Simulation summary

polar orthorhombic (Pca21) HfO2 with La on 3.12% of the cation sites and H on 1.56% of the anion sites, stress-free, one quasi-random Hf31LaO63H cell
functional: r2SCAN+rVV10
average Born effective charge of La: 4.18 e
average Born effective charge of Hf: 5.19 e
average Born effective charge of O: -2.61 e
average Born effective charge of H: -0.93 e